Compound & Functional & Remark & log10 of an upper bound on the high-pressure rate constant in s⁻¹ at 200 °C & log10 of an upper bound on the high-pressure rate constant in s⁻¹ at 300 °C & log10 of an upper bound on the high-pressure rate constant in s⁻¹ at 400 °C \\
\hline
gas-phase reaction Al(NMe2)(OH)2 → Al(OH)2 + NMe2 & a collision-limit estimate on PBE0-D3(BJ) & not checked against measurements & -20.8 & -13.9 & -9.0 \\
gas-phase reaction HfCl3(NEtMe) → HfCl2(NEtMe) + Cl & a collision-limit estimate on ωB97M(2)//PBE0-D3(BJ) & not checked against measurements & -39.9 & -30.0 & -23.0 \\